When lead nickel molybdenum oxide (Pb<sub>2</sub>NiMoO<sub>6</sub>) in #87 is calculated with PBE+U, the lattice parameter along the a axis is 5.631 angstrom and the lattice constant c is 8.102 angstrom.